Fe4PtNi3 (P4/mmm, #123) | GGA-PBE | density of states within about 0.2 eV of the Fermi energy: 0.631 states/eV per atom | spin polarisation near the Fermi level: -34.23 % | largest on-site spin moment: 2.635 Bohr magnetons
Fe5Pt3Ni2 (P4/mmm, #123) | SevenNet-0 (machine-learned potential) | formation enthalpy: -0.1 eV per atom
Al2PAs (P-4m2) | GGA-PBEsol | calculated Eg^dir: 1.336 eV
CoPdPAs (Pmm2, #25) | r²SCAN | theoretical density: 7.765 g cm⁻³ | mean nearest-neighbor separation: 2.350 Å
strontiofluorite (strontium difluoride) | GGA-PBE | static dielectric constant ε0: 8; vs experiment: static permittivity = 6.6
ordered HgSe0.75Te0.25 (Pmm2, #25) | PET-MAD-S 1.6 (machine-learned potential) | bulk modulus: 43 GPa
K2AuInBr6 (Fm-3m, #225) | GGA-PBE | theoretical density: 4.275 g cm⁻³ | mean nearest-neighbor separation: 2.992 Å | unit cell dimension a: 11.05 Å | mean K-site bond distance (CN = 12): 3.908 Å
MnCoGeSi (P2_1, #4), +2% (001) biaxial strain, out-of-plane dimension fixed | GGA-PBEsol (remark: doubtful) | largest on-site spin moment: 1.560 Bohr magnetons | E_strain: 10.27 meV per atom | avg. in-plane stress (+ = tension): 7.555 GPa
LiAsF4 (C2/m, #12) | PBE+D3(BJ) | volume: 13 A^3/atom
Ge2STe (Cm), at 4 GPa | GGA-PBEsol | volume: 21 A^3/atom
ordered Sn0.25Ge0.75 (Cm, #8), shear strain of +4.5% between the [001] and [100] directions | SevenNet-l3i5 (machine-learned potential) | E_strain: 3.119 meV per atom | τ: 0.828 GPa
LaYLu2O6 (R32, #155) | MACE-MPA-0 (machine-learned potential) | formation enthalpy: -3.6 eV per atom
ordered WSe1.5Te0.5 (P3m1, #156), (0001) plane strained biaxially by +1% | PET-OMat-S+D3(BJ) (machine-learned potential) | E_strain: 2.667 meV per atom | avg. in-plane stress (+ = tension): 1.986 GPa
Rb3Mg2NiF9 (P6_3/mmc, #194) | PBE+U | magnetization M: 0.1 μB/atom
GaAlO3 (Cm), -1% biaxial strain in the (010) plane | GGA-PBE | orientationally averaged effective hole mass (harmonic average): 3.958 m0 | E_strain: 2.652 meV per atom | avg. in-plane stress (+ = tension): -3.845 GPa
HfAlC2 (R-3m, #166), (0001) plane strained biaxially by -1% | MACE-MPA-0 (machine-learned potential) | E_strain: 3.205 meV per atom | avg. in-plane stress (+ = tension): -4.503 GPa